Q: What does rev-vdW-DF2//r2SCAN+rVV10 give for the removal of one surface atom as SiCl4(g) on Si(111)-Cl surface with 1.7 nm⁻² of additional adsorbed Cl on top of one Cl per top Si atom (1.15 nm² cell) (remark: not checked against measurements; a rebuilt layer, which a real surface needn't reach; an upper bound; its electronic state is in doubt)?
A: The ΔE_rem (minimum over sites found, any ligands supplied by the surface) is 1.27 eV.

Q: What does DFT (PBEsol) give for randomly placed Si vacancies in Mo5Si3 in I4/mcm (6.2 per 100 lattice sites, or 17% of the Si sites)?
A: The density ρ is 8.38 g/cc and the volume dilatation referred to a perfect lattice of as many sites (uncertain by no less than 0.5 percentage points) is -2.8 %.

Task: estimate the ωB97M-V//ωB97X-D3(BJ) result for the gas-phase dissociative ionization e⁻ + AlH3(thf) → AlH2(thf) + H⁺ + 2 e⁻ (thf: tetrahydrofuran) (remark: not checked against measurements).
Answer: thermodynamic threshold energy at 0 K 17.25 eV

Task: estimate the r2SCAN molecular dynamics result for one impact of a neutral 25 eV Ar atom on amorphous SiO2 with 1.4 free OH per nm² (incident along the normal, aimed at a point 0.1 Å from the middle of the widest gap between the top atoms, on a line that passes 0.78 Å from O 3.4 Å below the top and 1.48 Å from Si 3.7 Å below the top, slab at 0 K) (remark: not checked against measurements; one trajectory, not a mean; a learned potential made the glass).
Answer: angle of emergence of the backscattered Ar from the normal 22 deg and deflection angle of the reflected Ar from its incoming direction 158 deg

Q: What does r2SCAN meta-GGA give for a rhodium dopant on a hafnium site (Rh_Hf) in monoclinic HfO2 in P2_1/c (remark: this charge state isn't settled)?
A: The nearest-neighbour distance dNN of Rh (neighbour: O), charge +3 is 1.90 angstrom and the displacement of Rh from the lattice site in charge state +3 is 0.40 angstrom.

Q: What does r2SCAN meta-GGA give for polar orthorhombic HfO2 (space group 29) with cation-site Er at 18.8% and compensating O vacancies on 4.69% of the O sublattice (stress-free, one quasi-random Hf26Er6O61 cell, single domain, axis 1 the long one and 3 along the polarization as counted from fluorite) (remark: not checked against measurements; the polar phase is strongly distorted)?
A: The second-order elastic constant C11 is 342 GPa, the second-order elastic constant C22 is 404 GPa, the second-order elastic constant C33 is 403 GPa, the second-order elastic constant C23 is 133 GPa, the second-order elastic constant C13 is 111 GPa and the second-order elastic constant C12 is 124 GPa.

Task: estimate the ωB97M-V//PBE0-D3(BJ) result for the gas-phase reaction TeH(NiPr2) → Te + HNiPr2 (remark: not checked against measurements; the products need a change of spin).
Answer: one-step enthalpic barrier at 298 K 138.6 kJ mol⁻¹, ΔG^‡ for one step at 298 K, 1 bar 140 kJ mol⁻¹, ΔG^‡ for one step at 500 K, 1 bar 141 kJ mol⁻¹ and ΔG^‡ for one step at 700 K, 1 bar 143 kJ mol⁻¹

Task: estimate the PBE0-D3(BJ) result for the gas-phase reaction PH2(OMe) → PH2 + OMe (remark: not checked against measurements).
Answer: bond dissociation enthalpy at 298 K 311.2 kJ mol⁻¹ and reaction entropy at 298 K and 1 bar 163 J/(mol K)

Q: What does RPBE//r2SCAN+rVV10 give for the removal of one surface atom as RuF(g) on bare Ru(0001) following fluorine adsorption, 11.9 × 10¹⁴ cm⁻² F added (0.76 nm² cell) (remark: not checked against measurements; an upper bound)?
A: The ΔE_rem (minimum over sites found, any ligands supplied by the surface) is 5.47 eV.

Q: What does LAK on r2SCAN geometries give for a Ga atom (bonded to 4 O at 1.79 to 1.89 Å) in a-GaZnO (Ga:Zn = 2:1) (defect-free, quenched sample 2) (remark: such values missed their lab check; a learned potential made the glass)?
A: The ⁷¹Ga quadrupolar coupling constant C_Q is 16.2 MHz.

Q: What does r2SCAN+rVV10 give for HNMe2 adsorbed on TiN(111), with a full layer of O in the places of the next N (coverage 1.08 per nm², intact) (remark: not checked against measurements; an idealized termination; a bond of the surface opens)?
A: The binding energy to the surface (negative if bound) is -1.08 eV.

Q: What does transition-state theory with Eckart tunneling on PBE0-D3(BJ)//ωB97X-D3(BJ) give for the abstraction Zn(CH3)2(g) + CH3(g) → Zn(CH2)(CH3)(g) + CH4(g)?
A: The log10(k∞/cm³ molecule⁻¹ s⁻¹) at 100 °C is -16.7, the log10(k∞/cm³ molecule⁻¹ s⁻¹) at 200 °C is -15.9, the log10(k∞/cm³ molecule⁻¹ s⁻¹) at 300 °C is -15.3 and the log10(k∞/cm³ molecule⁻¹ s⁻¹) at 400 °C is -14.8.

Task: estimate the r2SCAN meta-GGA result for an O atom (bonded to 1 In, 1 Ga and 1 Zn; 3.12 Å from the defect) at interstitial H (charge -1; as H on metal; nearest metals In at 1.9 Å, In at 2.3 Å, Ga at 3.2 Å, In at 3.2 Å and In at 3.3 Å) in low-density non-crystalline InGaZnO4 (mass density 5.53 g/cm³) (remark: not checked against measurements; a learned potential made the glass; usually not the lowest form at this charge; without the cell's charged background, about 0.2 eV higher per unit of positive charge; with the core hole its sign may differ).
Answer: initial-state ΔBE(O 1s) vs. the O mean in the defect-free film -0.21 eV and change in the atom's initial-state O 1s binding energy on introducing the defect -0.10 eV

Task: estimate the r2SCAN on r2SCAN+rVV10 geometries result for a free-standing (01-11) film of 6 cation layers cut from hexagonal (P-3m1) La2O3 (indexed on a 3.9 × 3.9 × 6.1 Å cell, 2×1 cell, with 3 × (O replaced by NH) on each face per 55 Å² cell) (remark: not checked against measurements; sensitive to the arrangement of H).
Answer: absolute difference in E_vac between the top and bottom surfaces 0.00 eV

Q: What does HISS give for a Si vacancy near the pseudomorphic Si0.5Ge0.5/Si(001) interface (3.4 Å into the Si from interface 1, at a site bonded to 4 Si) (remark: one site in one model; the defect moves or rebonds away from this site; the same calculation in HSE06 missed its lab check)?
A: The E(0/-1) − EV, with EV of Si0.5Ge0.5 is 0.37 eV and the E(-1/-2) − EV, with EV of Si0.5Ge0.5 is 0.63 eV.

Task: estimate the transition-state theory on r2SCAN+rVV10 result for the reaction Ge2H6(g) → GeH3* + GeH3* (dissociative adsorption) at the two atoms of one dimer (bare Si and bare Si) on otherwise H-covered Si(001)-2×1, with one C atom in the nearest like top site that isn't bonded to the site (2.36 nm² cell) (remark: this method missed its lab check on barriers; a lower path may exist).
Answer: log₁₀ of the first-order rate constant for reaction from the adsorbed state, in s⁻¹, at 800 °C 10.6 and log₁₀ of the first-order rate constant for reaction from the adsorbed state, in s⁻¹, at 1000 °C 10.9